{"formula": "O interstitial solute at the 86° (8 9̄ 1 5)/(4 3̄ 1̄ 1̄5) asymmetric GB in hcp-Ru", "case": "site 2 of 143, sorted from most to least stable with an ML potential, 0.97 solute atoms nm⁻²", "xc": "PBEsol", "remark": "not checked against measurements", "segregation energy from its most stable site in bulk Ru (negative if bound) [eV]": -2.21}